DFT results

Y2Sc2AlN5 [R3m] by DFT-HSE06 → calculated band gap 1.1 eV
cinnabar (mercuric sulfide), under biaxial strain of +3% in the (0001) plane, other dimensions fixed by r²SCAN+D3(BJ) → lowest zone-center optical phonon frequency (negative if imaginary) 36.32 1/cm
Nb2Ti3Ir [#166], same cell size and shape as Zr2Ti3Ir by LDA (VWN) → near-Fermi-level density of states (DOS, window half-width ≈ 0.2 eV) 1.077 states/eV per atom
Ba2LiAuO4 [#123] by DFT-HSE06 → transverse acoustic velocity v_T in polycrystalline form 2.157 km/s, Debye temperature from elastic wave velocities 286.3 K
AlBNP [Pmm2], -1% biaxial strain in the (010) plane by DFT-r2SCAN → lowest zone-center optical phonon frequency (negative if imaginary) 275.6 1/cm
Li2MgTiSe4 [I-4] by SevenNet-l3i5 (machine-learned potential) → Hill-averaged shear modulus G_H 10.32 GPa, Young's modulus (Voigt–Reuss–Hill average) 27.64 GPa, stiffness matrix element C11 38.90 GPa, stiffness matrix element C12 21.81 GPa, stiffness matrix element C13 24.50 GPa, stiffness matrix element C33 37.96 GPa
Co2NbSi3 [#115] by MVS → near-Fermi-level density of states (DOS, window half-width ≈ 0.2 eV) 0.439 states/eV per atom
L12 Ni3In, ε = +2.4% along [001], all other strain components zero by MACE-MPA-0 (machine-learned potential) (remark: without LO-TO splitting) → highest phonon wavenumber at q = 0 (without LO–TO splitting) 219 1/cm
C15 TiCo2 [Fd-3m], +1% biaxial strain in the (110) plane by DFT-HSE06 → near-Fermi-level density of states (DOS, window half-width ≈ 0.2 eV) 0.908 states/eV per atom, strain energy 0.259 meV atom⁻¹, average in-plane stress (σ_xx + σ_yy)/2 (tensile > 0) 2.333 GPa
KNaBaSn [#216] by PBEsol on HSE06 bands with spin–orbit coupling → electron mobility (directional average, 300 K) 77.83 cm²/(V s), directionally averaged hole mobility at room temperature 24.66 cm²/(V s)
Ga2BAlN3As [#6] by DFT (LDA) (remark: doubtful: the gap is so narrow that the bands may be inverted) → directionally averaged hole effective mass (harmonic mean) 0.350 m₀
VAu [P4/nmm], at 4 GPa by DFT (LDA) → magnetic moment 0.1 μB/atom
MgMnC2O6 [#148], -1% (10-10) biaxial strain by DFT-PBEsol → V/N 10 Å^3/atom
MgZnHg2S4 [Cm] by DFT-r2SCAN → electron band mass 0.13 m₀
Ge2Sb2Se5 [#160] by DFT-HSE06 → calculated E_g^dir 0.400 eV
BeCd2S2Se [#44] by DFT-r2SCAN → transverse acoustic velocity v_T in polycrystalline form 2.258 km/s, Debye temperature from elastic wave velocities 267.9 K